Computed values

When L12 TiZn3 in Pm-3m is calculated with r2SCAN, the calculated band gap is 0.0 eV.
When InAl2N3 in P63mc is calculated with DD-RSH-CAM with spin-orbit coupling, the calculated band gap is 2.9 eV.